{"formula": "indium zinc oxide (amorphous, 2 In per 1 Zn)", "case": "O atom (bonded to 3 In and 1 Zn; 3.38 Å from the defect) at interstitial H (charge +1; as a hydroxyl; nearest metals Zn at 2.5 Å, In at 2.6 Å, In at 2.7 Å, In at 3.1 Å and Zn at 3.1 Å)", "xc": "r2SCAN", "remark": "not checked against measurements; a learned potential made the glass; includes a lasting rearrangement of the glass; without the cell's charged background, about 0.2 eV higher per unit of positive charge; with the core hole its sign may differ", "initial-state O 1s core-level binding energy shift relative to the O average in the defect-free film [eV]": -0.15, "initial-state ΔBE(O 1s) vs. the same atom without the defect [eV]": 0.05}